Computed values

When a Hf atom (in C8H25HfN4; bonded to 4 N, and to 2 O of the surface) of reacted Hf(NMe2)4 (turned into C8H25HfN4 (with H from the slab, on Hf and O)) on hydroxylated monoclinic HfO2(001), with 7.6 bridging OH per nm² (coverage 0.95 per nm²) is calculated with HSE06 ΔSCF on r2SCAN+rVV10 geometries (remark: its lab check passed, but had no case like this; its calibration, in a metal, may not carry over; other products may be lower; less sure for a transition metal in a compound), the core-level Hf 4f7/2 binding energy (from the vacuum level of the adsorbate-free surface, calibrated to one measured line) is 21.13 eV.